According to r2SCAN, ruthenium-99 Mössbauer spectra of tetragonal RuAl14 (space group No. 136) has an isomeric shift of ruthenium referred to Ru metal of -0.35 mm/s, a signed quadrupole coupling constant (QCC) of Ru of 0.11 mm/s, a ruthenium electric field gradient (V_zz) of 1.37 ×10²¹ V/m² and a Ru quadrupolar asymmetry parameter η_Q of 0.30.
At the r2SCAN level, tetragonal Sc2NiZnC (space group No. 123) shows a minimum Ni–C interatomic distance of 1.84 Å, a minimum Sc–C interatomic distance of 2.26 Å and a minimum Sc–Zn interatomic distance of 2.92 Å.
At the r2SCAN level, tetragonal SrNi2S3 (space group No. 92) shows a shear modulus μ of 10.9 GPa, an E of 30.8 GPa, a transverse contraction ratio of 0.41, a density of 4.15 g/cm³, a B of 59.3 GPa and a universal elastic anisotropy index of 4.2.
According to r2SCAN+rVV10, Zr(IO3)4 (space group P4/n) has an electron effective mass m_n* (density of states) of 1.3 m_e, a N_c at room temperature of 3.7e+19 per cm³, a ΔE to next CB of 0.23 eV, an effective mass of a hole (m*_h) of 5.9 m_e, a density of states effective mass of holes of 14 m_e and a valence-band effective DOS at room temperature of 1.3e+21 per cm³.
According to r2SCAN, the 193Ir Mössbauer spectrum of FeRuIrGe (space group F-43m) has an isomeric shift of iridium referred to Ir metal of -0.82 mm/s and a quadrupole splitting (QS) at the Ir site of 0.00 mm/s.
According to r2SCAN, hexagonal SrPd3Pt2 (space group No. 191) has an Im ε_inter at ħω = 0.5 eV of 64, an Im ε_inter at ħω = 0.75 eV of 49, an Im ε_inter at ħω = 1 eV of 37, an Im ε_inter at ħω = 1.25 eV of 32, an Im ε_inter at ħω = 1.5 eV of 30 and an Im ε_inter at ħω = 2 eV of 19.
According to r2SCAN, tetragonal Cs2AgHgF6 (space group No. 139) has a theoretical band gap of 0.78 eV.
According to r2SCAN, orthorhombic La3Al2Si2 (space group No. 71) has a slope of ln(magnetic moment) vs. ln(volume) of 0.24 and a B of 67.5 GPa.
According to r2SCAN, cubic Y3AlO (space group No. 221) (remark: metallic, and in good metals electrons carry most of the heat) has an electronic heat conductivity λ_e at room temperature by the Wiedemann–Franz–Lorenz law of 24 W/(m K), a bulk-to-shear modulus ratio of 1.64, a longitudinal elastic wave velocity (v_l) of 5.75 km s⁻¹, a sound velocity v_T (shear mode) of 3.34 km s⁻¹, an average sound speed v_avg of 3.70 km s⁻¹, a Θ_D of 400 K and a κ_min of 0.91 W/(m K).
At the r2SCAN+rVV10 level, hexagonal NaBaAs (space group No. 189) shows a hole eff. mass (ab plane) of 0.94 m_e and an effective hole mass along the crystallographic c axis of 0.18 m_e.
At the r2SCAN level, monoclinic Ni8GaB2 (space group No. 12) shows a N_3d(E_F) of Ni in states/(eV·Ni atom) of 0.66, a N_4s(E_F) of Ga in states/(eV·Ga atom) of 0.053, a N_4p(E_F) of Ga in states/(eV·Ga atom) of 0.21 and a N_2p(E_F) of B in states/(eV·B atom) of 0.17.
According to r2SCAN, tetragonal LaMg4In15 (space group No. 123) has a DOS at the Fermi level of 0.41 per eV per atom.